C2H3P5O2 in P212121 | rVV10 | m<sub>h</sub>* (harmonic average over directions): 2.060 m_e | Hill-averaged shear modulus G<sub>H</sub>: 3.97 GPa | modulus of elasticity (Hill average): 10.68 GPa | Hill-averaged Poisson ratio: 0.344
AlO in Imm2, -1% biaxial strain in the (010) plane | LAK | computed bandgap energy: 2.7 eV
Co-Cd compound CoCd in P6/mmm, ferromagnetic alignment | r2SCAN meta-GGA | net magnetization: 0.7 μB per atom
Sr-Pd-Zn-Al compound SrPd<sub>2</sub>ZnAl in I-4m2 | HSE06 hybrid DFT | average volume per atom: 20 Å³ per atom
Pt-Cu-Sn compound Pt<sub>3</sub>Cu<sub>4</sub>Sn in C2/m, fixed Pt<sub>3</sub>Pd<sub>4</sub>Sn cell | GGA-PBEsol | computed bandgap energy: 0.0 eV
lanthanum copper fluoride (LaCuF<sub>6</sub>) in R-3 | GGA-PBEsol | net magnetization: 0.2 μB per atom
AlGaB4 in C2/m | HSE06 hybrid DFT (remark: doubtful: it includes the strain energy of another functional's geometry) | relative energy E<sub>rel</sub> (reference: Immm ordering): 3.075 meV atom⁻¹
KLaRu2O6 in P4/mmm | SevenNet-l3i5 (machine-learned potential) | average volume per atom: 13 Å³ per atom